First-principles data

In4AlAs3Sb2 (R3m), (11-20) surface, 6.5 Å film / DFT-r2SCAN / surface energy per unit area: 0.52 J/m2
monoclinic Na₂CN₂ (disodium cyanamide) (C2/m), (100) face, 14.2 Å thick film / PET-MAD-S 1.6 (machine-learned potential) / surface energy per unit area: 0.67 J/m2